DFT results

the splitting of adsorbed Al(CH3)2Cl into adsorbed Al(CH3)2 and one chlorine adatom on Al-terminated Al3Ti(110) with aluminum predeposited at an areal density of 17.1 atoms/nm² (supercell area of 1.4 nm²) was studied in rev-vdW-DF2, where its Al-Cl distance in the transition state (breaking bond) equals 4.66 Å, its magnitude of the transition state's imaginary frequency (rigid slab) equals 33 cm-1, its net Bader charge on the adsorbate in the transition state equals -0.54 e and its zero-point correction to the forward barrier equals -0.02 eV.
Within rev-vdW-DF2, the reaction Al(CH3)2Cl* → Al(CH3)2* + Cl* on Al/Ir-terminated IrAl(110) precovered with 3.9 Al per nm² (1.02 nm² cell) is found to have a Al-Cl distance in the transition state (breaking bond) of 5.38 Å, a magnitude of the transition state's imaginary frequency (rigid slab) of 23 cm-1 and a zero-point correction to the forward barrier of -0.02 eV.